formula; symmetry; system; theory; remark; result
GeSi5C5Sn; Pm; -2% biaxial strain in the (001) plane; GGA-PBEsol; -; "cell parameter a 5.632 Å; b lattice parameter 3.079 Å; c-axis length 8.357 Å; mass per unit volume 4.492 g/cm3; nearest-neighbor distance averaged over all atoms 1.944 Å; minimum first-shell coordination distance d_min of Ge 2.220 Å"
ordered Hf₀.₅Zr₀.₅S₂; -; free-standing 2D crystal, biaxially strained in plane by +1.5%; r²SCAN; -; valence band maximum below the vacuum level 6.9 eV
ordered Al₀.₅Ga₁.₅O₃; Pm; -; GGA-PBE; doubtful: it includes the strain energy of another functional's geometry; formation enthalpy -1.9 eV/atom
rutile GeO2; P42/mnm; -2% biaxial strain in the (001) plane; rigid-ion Morse (force field); -; "strain-induced change in total energy 12.66 meV/atom; average of the two in-plane principal stresses (tension taken as positive) -11.19 GPa"